ordered GaP0.75As0.25 in Amm2, at a pressure of 1.5 GPa; r2SCAN meta-GGA; atomic volume: 20.5 Å3/atom